Calculations on H2 adsorbed on amorphous WO3 with 4.1 OH per nm² (a model of tungsten's native oxide), carrying the product of O-H* + Ru(dmbd)(CO)3 → O-Ru(CO)3(dmbd·H)* (1.46 nm² surface unit cell) with transition-state theory on HSE06-D3(BJ)//r2SCAN+rVV10 (remark: not checked against measurements; one patch of a glass that a learned potential made) yield an Arrhenius activation energy for molecular desorption (250 °C) of 0.06 eV, a log10 of the rate coefficient for molecular desorption in s⁻¹ at 150 °C of 12.4, a log10 of the rate coefficient for molecular desorption in s⁻¹ at 250 °C of 12.5, a log10 of the rate coefficient for molecular desorption in s⁻¹ at 350 °C of 12.6 and a log10 of the rate coefficient for molecular desorption in s⁻¹ at 450 °C of 12.7.

Calculations on tetrakis(tert-butoxo)hafnium adsorbed on bare NiAl(110) surface (0.92 nm² surface unit cell) with transition-state theory on optB88-vdW//r2SCAN+rVV10 (remark: not checked against measurements; crowded by its periodic images) yield an Arrhenius activation energy for molecular desorption (250 °C) of 1.98 eV, a log10 of the rate coefficient for molecular desorption in s⁻¹ at 150 °C of 0.5, a log10 of the rate coefficient for molecular desorption in s⁻¹ at 250 °C of 5.1, a log10 of the rate coefficient for molecular desorption in s⁻¹ at 350 °C of 8.1 and a log10 of the rate coefficient for molecular desorption in s⁻¹ at 450 °C of 10.3.

With transition-state theory on rev-vdW-DF2//r2SCAN+rVV10, we obtain for tris(methylcyclopentadienyl)yttrium adsorbed on a full inhibitor layer of (dimethylamino)trimethylsilane (bound by SiMe3(NMe2) → SiC5H14N* + ½ H2; 2.0 per nm²), less one molecule per cell, on bare W(110) (1.48 nm² cell) (remark: not checked against measurements; with estimated vibrations) an Arrhenius activation energy for molecular desorption (250 °C) of 2.40 eV, a log10 of the rate coefficient for molecular desorption in s⁻¹ at 150 °C of -8.8, a log10 of the rate coefficient for molecular desorption in s⁻¹ at 250 °C of -3.3 and a log10 of the rate coefficient for molecular desorption in s⁻¹ at 350 °C of 0.4.

With transition-state theory on optB88-vdW//r2SCAN+rVV10, we obtain for HfCl4 adsorbed on a full inhibitor layer of (dimethylamino)trimethylsilane (bound by SiMe3(NMe2) → SiC5H14N* + ½ H2; 2.0 per nm²), less one molecule per cell, on uncovered t-W2N(001), β-Mo2N prototype (1.46 nm² surface unit cell) (remark: not checked against measurements; its electronic state is in doubt; the slab has a lower form; with estimated vibrations) an Arrhenius activation energy for molecular desorption (250 °C) of 3.07 eV, a log10 of the rate coefficient for molecular desorption in s⁻¹ at 150 °C of -18.0, a log10 of the rate coefficient for molecular desorption in s⁻¹ at 250 °C of -11.0 and a log10 of the rate coefficient for molecular desorption in s⁻¹ at 350 °C of -6.3.

With transition-state theory on rev-vdW-DF2//r2SCAN+rVV10, we obtain for dicobalt hexacarbonyl tert-butylacetylene adsorbed on a full inhibitor layer of (dimethylamino)trimethylsilane (bound by SiMe3(NMe2) + H* → SiC3H9* + C2H7N; 2.8 per nm²), less one molecule per cell, on a-SiO2 slab with 4.1 surface OH per nm² (1.45 nm² surface unit cell) (remark: not checked against measurements; one patch of a glass that a learned potential made; the slab has a lower form; with estimated vibrations) an Arrhenius activation energy for molecular desorption (250 °C) of 0.67 eV, a log10 of the rate coefficient for molecular desorption in s⁻¹ at 150 °C of 10.9 and a log10 of the rate coefficient for molecular desorption in s⁻¹ at 250 °C of 12.4.

Calculations on tetrakis(dimethylamido)hafnium adsorbed on a full inhibitor layer of aniline (bound by aniline → C6H6N* + ½ H2; 4.0 per nm²), less one molecule per cell, on Ru(0001) with O adatoms occupying 25% of the hcp hollow sites in a (2×2) array (1.76 nm² surface unit cell) with transition-state theory on rev-vdW-DF2//r2SCAN+rVV10 (remark: not checked against measurements; with estimated vibrations) yield an Arrhenius activation energy for molecular desorption (250 °C) of 0.79 eV, a log10 of the rate coefficient for molecular desorption in s⁻¹ at 150 °C of 9.6, a log10 of the rate coefficient for molecular desorption in s⁻¹ at 250 °C of 11.5 and a log10 of the rate coefficient for molecular desorption in s⁻¹ at 350 °C of 12.7.

With transition-state theory on optB88-vdW//r2SCAN+rVV10, we obtain for tetrakis(ethylmethylamido)hafnium adsorbed on clean c-TaN(100), distorted (1.54 nm² surface unit cell) (remark: not checked against measurements; a structure isn't fully relaxed; its electronic state is in doubt; the ideal slab's distortion is peculiar to this cell) an Arrhenius activation energy for molecular desorption (250 °C) of 3.32 eV, a log10 of the rate coefficient for molecular desorption in s⁻¹ at 150 °C of -15.4, a log10 of the rate coefficient for molecular desorption in s⁻¹ at 250 °C of -7.8, a log10 of the rate coefficient for molecular desorption in s⁻¹ at 350 °C of -2.7 and a log10 of the rate coefficient for molecular desorption in s⁻¹ at 450 °C of 1.0.

With transition-state theory on rev-vdW-DF2//r2SCAN+rVV10, we obtain for bis(cyclopentadienyl)dimethylhafnium adsorbed on clean (110) surface of molybdenum (1.12 nm² surface unit cell) (remark: this method missed its lab check on desorption; the adsorbed molecule has a nearly broken bond) an Arrhenius activation energy for molecular desorption (250 °C) of 1.97 eV, a log10 of the rate coefficient for molecular desorption in s⁻¹ at 150 °C of -3.8, a log10 of the rate coefficient for molecular desorption in s⁻¹ at 250 °C of 0.7, a log10 of the rate coefficient for molecular desorption in s⁻¹ at 350 °C of 3.7 and a log10 of the rate coefficient for molecular desorption in s⁻¹ at 450 °C of 5.9.

Calculations on MoCl5 adsorbed on a full inhibitor layer of butylphosphonic acid (bound by BuPO3H2 → PC4H10O3* + ½ H2; 5.4 per nm²), less one molecule per cell, on clean (0001) surface of cobalt (1.47 nm² surface unit cell) with transition-state theory on optB88-vdW//r2SCAN+rVV10 (remark: not checked against measurements; each molecule is taken to wait as the bound ion; it binds more strongly between the inhibitors; the adsorbed precursor is ionized, so this holds only at about one per cell; with estimated vibrations) yield an Arrhenius activation energy for molecular desorption (400 °C) of 1.31 eV, a log10 of the rate coefficient for molecular desorption in s⁻¹ at 250 °C of 4.2, a log10 of the rate coefficient for molecular desorption in s⁻¹ at 400 °C of 7.0 and a log10 of the rate coefficient for molecular desorption in s⁻¹ at 550 °C of 8.8.

Calculations on butylsilane adsorbed on a-HfO2 slab with 6.7 surface OH per nm² (1.19 nm² surface unit cell) with transition-state theory on rev-vdW-DF2//r2SCAN+rVV10 (remark: not checked against measurements; one patch of a glass that a learned potential made) yield an Arrhenius activation energy for molecular desorption (250 °C) of 0.60 eV, a log10 of the rate coefficient for molecular desorption in s⁻¹ at 150 °C of 10.1, a log10 of the rate coefficient for molecular desorption in s⁻¹ at 250 °C of 11.5, a log10 of the rate coefficient for molecular desorption in s⁻¹ at 350 °C of 12.4 and a log10 of the rate coefficient for molecular desorption in s⁻¹ at 450 °C of 13.1.

With transition-state theory on optB88-vdW//r2SCAN+rVV10, we obtain for MoCl5 adsorbed on a full inhibitor layer of (dimethylamino)trimethylsilane (bound by SiMe3(NMe2) → SiC5H14N* + H*; 2.7 per nm²) on adsorbate-free (111) surface of CoSi2 whose outermost trilayer is Si-Co-Si (1.10 nm² surface unit cell) (remark: not checked against measurements; the adsorbed precursor is ionized, so this holds only at about one per cell; with estimated vibrations) an Arrhenius activation energy for molecular desorption (400 °C) of 1.13 eV, a log10 of the rate coefficient for molecular desorption in s⁻¹ at 250 °C of 5.9, a log10 of the rate coefficient for molecular desorption in s⁻¹ at 400 °C of 8.4 and a log10 of the rate coefficient for molecular desorption in s⁻¹ at 550 °C of 9.9.

With transition-state theory on rev-vdW-DF2//r2SCAN+rVV10, we obtain for (cyclopentadienyl)tris(dimethylamido)hafnium adsorbed on a full inhibitor layer of (dimethylamino)dimethyl(octyl)silane (bound by SiMe2(nOct)(NMe2) → SiC12H28N* + ½ H2; 1.3 per nm²), less one molecule per cell, on clean (111) surface of copper (1.48 nm² surface unit cell) (remark: not checked against measurements; with estimated vibrations) an Arrhenius activation energy for molecular desorption (250 °C) of 1.06 eV, a log10 of the rate coefficient for molecular desorption in s⁻¹ at 150 °C of 6.4, a log10 of the rate coefficient for molecular desorption in s⁻¹ at 250 °C of 8.9 and a log10 of the rate coefficient for molecular desorption in s⁻¹ at 350 °C of 10.5.